Computed values

HISS gives a Si dangling bond (backed by three Si, a centre of the Pb family) with added Cl near the interface of SiO2 on Si(001) (model 3) (0.9 Å into the Si from interface 1) (remark: one site in one model; shallow levels aren't counted; a lower structure may be missing) a q for all EF within the Si band gap of 0.00 e.